CF2 adsorbed on α-cristobalite SiO2(101) with 4.9 Si-CH3 per nm², coverage 0.61 per nm², intact / r2SCAN+rVV10 (remark: not checked against measurements; at best metastable, as a reacted form is lower in r2SCAN+rVV10) / adsorption energy (negative if bound): -0.20 eV